individual yttrium adatom on the surface of monolayer 1T-SnS2; r²SCAN+rVV10 (remark: may depend on the cell and k-mesh); shortest distance to an S atom at the transition state of the lowest-barrier hop 2.49 Å; height above the topmost atom of the clean surface at the saddle point of the lowest-barrier hop 0.97 Å; q_Bader(TS), lowest-barrier hop 1.87 e; absolute Hirshfeld spin moment of the adatom at the saddle point of the easiest hop 0.01 μ_B